Simulation summary

We ran r²SCAN on Rb3KSr2Pb2 [Pm] and found that its density of states within about 0.2 eV of the Fermi level is 0.508 states/eV per atom.

We ran r²SCAN on Pd5Au4 [C2/m] and found that its lattice constant a is 8.974 Å, its lattice constant b is 4.015 Å, its lattice constant c is 8.481 Å, its density is 15.12 g/cm³, its mean distance to the nearest neighbour is 2.812 Å and its β of the conventional cell is 108.5 °.

When RuCoPbO6 [P312] is calculated with r2SCAN-L, the density of states within about 0.4 eV of the Fermi level is 0.463 states/eV per atom, the spin polarisation near the Fermi level is 37.92 % and the largest spin moment on one atom is 0.932 μB.

We ran r²SCAN on Pb3SeTe2 [P-3m1] and found that its elastic Debye temperature is 189.3 K.

When HfZr4Ag [P4/mmm] is calculated with GGA-PBEsol, the density is 8.525 g/cm³, the mean distance to the nearest neighbour is 3.060 Å, the lattice constant a is 3.137 Å, the lattice constant c is 12.89 Å and the mean distance from the Ag site to its 12 nearest neighbours is 3.043 Å.

When MnSn2O2Cl2 [C2/m] (spins parallel) is calculated with rev-vdW-DF2, the volume is 19.9 Å³/atom.

When FePt3Cu2 [P4/mmm] is calculated with HSE12s, the calculated band gap is 0.00 eV.

When Zr4GaSi [I422] is calculated with PET-OMAD-S (machine-learned potential), the shear modulus (Hill average) is 62.96 GPa, the Young's modulus (Hill average) is 158.0 GPa, the elastic constant C11 is 184.0 GPa, the elastic constant C12 is 59.72 GPa, the elastic constant C13 is 80.40 GPa and the elastic constant C33 is 157.0 GPa.

We ran MS-B86bl on TbPdC2 [Amm2] (remark: doubtful: it includes the strain energy of another functional's geometry) and found that its formation energy is -0.22 eV/atom.

When Sc2In3Ga2N7 [I4mm] is calculated with PET-OMat-S (machine-learned potential), the volume is 11.8 Å³/atom.

We ran HSE06+BSE on Sr3Sc4O9 [R3] and found that its binding energy of the lowest direct exciton is 0.812 eV, its energy of the lowest bright exciton is 4.375 eV and its refractive index at 589 nm with excitons is 2.027.

We ran LDA on Ba2ScBiSn2O9 [Cmmm] (remark: doubtful: it includes the strain energy of another functional's geometry) and found that its formation energy is -2.53 eV/atom.